{"formula": "orthorhombic Be3SeS2", "sg": "Cmc21, No. 36", "case": "temperature: 300", "xc": "DFT-HSE06", "lattice thermal conductivity along the c axis at 300 K (BTE, HSE06) [W/m-K]": 57.71}
{"formula": "rhombohedral MoSiN4", "sg": "R3m, No. 160", "case": "temperature: 300, grain: 20", "xc": "DFT-HSE06", "lattice thermal conductivity along the c axis at 300 K (BTE, HSE06) [W/m-K]": 110.37}